Calculated properties

crystal  space group  theory  ħω_p,a [eV]  Drude plasma frequency for E ∥ b [eV]  intraband plasma frequency for c-axis polarisation [eV]  maximum plasma frequency over all directions [eV]
LiAcBi  P-6m2, #187  r²SCAN+rVV10  1.67  1.67  1.92  1.92